Simulation summary

bimolecular oxidative-addition reaction between IrH(CO)₃(g) and SiH₂Cl₂(g) producing IrH(SiH₂Cl)Cl(CO)₃(g) by ωB97X-D3(BJ) → Hirshfeld atomic charge q(Ir) in the product 0.04 e